optB86b-vdW on r2SCAN geometries predicts that Co impurity in Al₃Ru₂ in I4/mmm (Δμi ≤ 0 and vacancy E_f ≥ 0 as the only bounds on the rich limits, no limits from other compounds) (remark: the same calculation in r2SCAN missed its lab check; this route is in doubt) has an equilibrium Ea for Ru-vacancy-assisted diffusion from the ground-state site, Ru-rich of 5.35 eV, an activation energy for Al-vacancy-mediated diffusion at equilibrium under Ru-rich conditions, referenced to the most stable site of 2.92 eV, an activation energy for Ru-vacancy-mediated diffusion at equilibrium under Al-rich conditions, referenced to the most stable site of 3.68 eV and an equilibrium Ea for Al-vacancy-assisted diffusion from the ground-state site, Al-rich of 6.82 eV.
HSE gives the O interstitial near the interfaces of a ZrO₂/SiO₂/Si(001) gate stack (4.7 Å into the amorphous ZrO2 from interface 3, the second interface of SiO2 with ZrO2, bonded to 1 Si + 2 Zr at charge -2, Fermi level at the VBM of Si, against O2 molecules) (remark: one site in one model; includes a wider rearrangement of the stack; the defect moves or rebonds away from this site; not converged with the cell's size; not checked against measurements) a formation energy (q = -2) of -2.63 eV.
ωB97M-V//ωB97X-D3(BJ) predicts that gaseous Mo(N(CH3)2)3(NH2NH) has a ground-state spin multiplicity (2S+1) of 1.
PBEsol on rescaled r2SCAN geometries predicts that a freestanding 1.26 nm thick membrane with (001) surface orientation, made of iridium monosilicide in Pnma (16-atomic-layer slab, both surfaces Si-terminated, unrelaxed spacing of 0.89 Å to the subsurface Ir layer, T = 300 K, transport along [100]) (remark: not checked against measurements) has a ballistic conductance divided by width (Gb/W) of 3.00 G₀/nm, a ballistic Landauer conductance per cross-sectional area G/A of 0.186 ×10¹⁵ S/m², a specific ballistic conductance (G/A) divided by its bulk value of 0.929 and an electrical conductivity normalized to the bulk value for the same constant relaxation time of 0.662.
RPBE predicts that Sn_4 cluster adsorbed on Ir(111) (lowest-energy structure found, unreacted with the surface) (remark: the same calculation in r2SCAN+rVV10 missed its lab check) has a per-atom dissociation energy of the supported cluster into isolated adatoms of 0.00 eV, a binding energy of one atom to the rest of the adsorbed cluster, relative to an isolated adatom (positive if bound) of -0.07 eV, a mean adsorption energy per atom relative to free atoms (positive = exothermic) of 4.07 eV and a binding energy relative to separate adsorbed clusters of 2 and 2 atoms (positive if bound) of -0.11 eV.
optB88-vdW//rev-vdW-DF2 gives Al(MeCp)Cl adsorbed on Al-terminated D023-ZrAl3(110) (remark: the same calculation in rev-vdW-DF2 missed its lab check) a formation energy ΔEf with respect to solid aluminum and gaseous CH₄, HCl and H₂ of 3.38 eV.
r2SCAN on HSE06 geometries gives a pair made of Zr-site La and O-site N in monoclinic zirconium oxide (charge +1, spin 1/2, on the O site with 3 Zr at a mean 2.09 Å, about C1 symmetry, nucleus: O with 3 Zr at 2.08 to 2.17 Å, 2.62 Å from the atom with the most spin) (remark: in a test radical the isotropic part was over 25% off the all-electron value) an a_iso(¹⁷O) of -7.44 MHz and an anisotropic part b of the ¹⁷O hyperfine interaction (A∥ = a_iso + 2b) of -5.54 MHz.
one-shot HSE06 on r2SCAN+rVV10 orbitals and geometries predicts that a free-standing (101) slab of tetragonal (P42/nmc) Hf₀.₅Zr₀.₅O₂ with 6 cation layers (indices relative to a 3.6 × 3.6 × 5.2 Å cell, Hf and Zr ordered in alternate planes, without passivation, 1 Ba_Hf and 1 O vacancy per 45 Å² cell, dopants in the slab's central layers) (remark: not checked against measurements; includes the doped film's leaving its phase; the k-mesh can miss a band edge) has an ionisation energy on the higher-vacuum-level side of 7.60 eV, an IE (lower-E_vac face) of 7.22 eV, an electron affinity of the surface with the higher vacuum level of 2.32 eV, an electron affinity (E_vac − EC), lower-E_vac surface of 1.93 eV and a calculated E_gap (counting any surface states) of 5.29 eV.